orthorhombic Mg6La4LiAg in Fmm2, orthorhombic
functional: r2SCAN+SOC
cell volume per atom: 27.4 A^3/atom